Computed values

[MACE-MPA-0 (machine-learned potential)] AuRhO2 (P6_3/mmc, No. 194), (10-10) facet, slab thickness = 10.6 Å: E_surf = 0.8 J m⁻²
[r2SCAN] IrRh2NiAl4 (R-3m, No. 166), (10-10) facet, slab thickness = 4.8 Å: E_surf = 2.2 J m⁻²
[rev-vdW-DF2] Sr4HgPb2 (R-3m, No. 166), (10-11) facet, slab thickness = 9.6 Å (remark: doubtful: it includes the strain energy of another functional's geometry): E_surf = 0.8 J m⁻²
[HSE06] LaZn2As2 (P-3m1, No. 164), (11-20) facet, slab thickness = 8.5 Å (remark: doubtful: it includes the strain energy of another functional's geometry): E_surf = 0.8 J m⁻²